First-principles data

Crystal	Symmetry	Case	Functional	Long-wavelength refractive index (IPA)	IPA birefringence Δn(0) in the static limit	experimental value
Cd2MgS3	Cmc21	gap: HSE06, wavelength: 450, thickness: 500	r2SCAN with independent particles and HSE06's gap, at long wavelengths	2.17	0.007	-
CaGaO(BO3)	Ccc2	gap: HSE06, wavelength: 589, thickness: 500	r2SCAN with independent particles and HSE06's gap, at long wavelengths	1.62	0.029	-
spinel Fe2MnO4	Fd-3m	gap: HSE06, wavelength: 589, thickness: 500	r2SCAN+U with independent particles and HSE06's gap, at long wavelengths	2.31	0.000	refractive index 2.3 (jacobsite, at 589 nm)
chalcopyrite BeSnAs2	I-42d	gap: HSE06, wavelength: 589, thickness: 500	r2SCAN with independent particles and HSE06's gap, at long wavelengths	3.29	0.158	-
PbCa3Se4	Pmmm	gap: HSE06, wavelength: 589, thickness: 500	r2SCAN with independent particles and HSE06's gap, at long wavelengths	2.61	0.232	-
MoCa2O5	C2	gap: HSE06, wavelength: 589, thickness: 500	r2SCAN with independent particles and HSE06's gap, at long wavelengths	1.96	0.141	-
ZnInPS	R3m	gap: HSE06, wavelength: 589, thickness: 500	r2SCAN with independent particles and HSE06's gap, at long wavelengths	2.64	0.031	-
HfW2O8	C2/c	gap: HSE06, wavelength: 589, thickness: 500	r2SCAN with independent particles and HSE06's gap, at long wavelengths	2.07	0.130	-